Calculated properties

Within SevenNet-l3i5 (machine-learned potential), Fe2SSe (space group P4mm) (remark: doubtful: it includes the strain energy of another functional's geometry) is found to have a formation energy of -0.41 eV/atom.
cubic CuNiSi (space group #216) was studied in PET-OMat-S (machine-learned potential), where its formation energy equals -0.09 eV/atom.
tetragonal Ti3CN2 (space group #139) was studied in GGA-PBEsol, where its formation energy equals -1.64 eV/atom.
Within GGA-PBEsol, TiSiC2 (space group P63mc) is found to have a formation energy of -0.10 eV/atom.
Within GGA-PBE, B3 aluminium phosphide (remark: doubtful: it includes the strain energy of another functional's geometry) is found to have a formation energy of -0.63 eV/atom. As measured, it has a formation enthalpy of -166.6 kJ/mol (sphalerite).
Bi2Sb2Se3Te3 (space group Pm) was studied in PBE+D3(BJ), where its formation energy equals -0.23 eV/atom.
Pt2GeSi (space group P21/c) was studied in DFT-LDA (remark: doubtful: it includes the strain energy of another functional's geometry), where its formation energy equals -0.61 eV/atom.
Within SevenNet-l3i5 (machine-learned potential), triclinic RbKH2In2B2P4O18 (space group #1) is found to have a formation energy of -2.11 eV/atom.